First-principles data

Ruddlesden–Popper Sr4V3O10 / DFT (r2SCAN) (remark: not the ground state) / volume 12 A^3/atom